Computed values

According to r2SCAN-L, Al4NP3 (R3m) has a volume of 17.7 Å³/atom.
At the mBEEF level, In4NAs3 (Amm2) shows a volume of 25.1 Å³/atom.
At the PET-OMat-S (machine-learned potential) level, ordered In0.5Al0.5Sb (P3m1) shows a volume of 33.3 Å³/atom.
According to r2SCAN+SOC, NbW3 (Immm) (under 2 GPa pressure) has a volume of 16.2 Å³/atom.
According to Stillinger-Weber (force field), Cd4Zn2SeS3Te2 (C2) (-3% biaxial strain in the (001) plane) has a volume of 25.4 Å³/atom.
According to DFT-r2SCAN, CaMgO2 (Pmmn) has a volume of 11.6 Å³/atom.
At the SevenNet-0 (machine-learned potential) level, CdCuOS (P4/nmm) (biaxially strained by +1.5% in the (100) plane) shows a volume of 16.2 Å³/atom.
At the rev-vdW-DF2 level, AlSe (R-3m) shows a volume of 25.3 Å³/atom.
At the PET-MAD-S 1.6 (machine-learned potential) level, Au4Ag2ZnCd (I4/mmm) shows a volume of 17.5 Å³/atom.
According to DFT-HSE06, Ba3PbZr2O9 (P-3m1) has a volume of 15.0 Å³/atom.
At the DFT-r2SCAN level, Sc2ZnIn (Fm-3m) shows a volume of 20.5 Å³/atom.
According to MS-B86bl, TaTi3Sb2P2 (P3m1) has a volume of 18.0 Å³/atom.